Simulation summary

With transition-state theory on r2SCAN+rVV10, we obtain for the reaction Ru(tmm)(CO)3 → Ru(tmm)(CO)2* + CO (Ru(tmm)(CO)3 = tricarbonyl(trimethylenemethane)ruthenium) at a full inhibitor layer of methanesulfonic acid (bound by MeSO3H + OH* → CH3SO3* + H2O; 3.4 per nm²) on a-SiO₂ slab with 4.1 surface OH per nm² (1.45 nm² supercell, gas pressure 10 Pa) (remark: not checked against measurements; from a constrained structure, not a true saddle; one patch of a glass that a learned potential made; the constraint may raise the top; the slab has a lower form; with estimated vibrations) a log10 of the net rate per site in s⁻¹, ignoring competing reactions (150 °C) of -32.8, a log10 of the net rate per site in s⁻¹, ignoring competing reactions (250 °C) of -26.9 and a log10 of the net rate per site in s⁻¹, ignoring competing reactions (350 °C) of -22.8.
With r2SCAN meta-GGA, we obtain for the +2 charge state of a peroxide created by self-trapping of holes in a-Ga-Zn-O (Ga-to-Zn ratio of 1 to 2) (charge +2, as a peroxide ion, with O bonded to Zn at 2.03 Å, Zn at 2.04 Å, Zn at 2.19 Å, and O bonded to Zn at 2.03 Å, Zn at 2.04 Å) (remark: a learned potential made the glass; the holes would rather be in the valence band) a O-O bond length of 1.515 Å, a highest harmonic wavenumber of the defect's atoms, with the host held of 787 cm-1 and a mean Bader charge of that O of -0.69 e.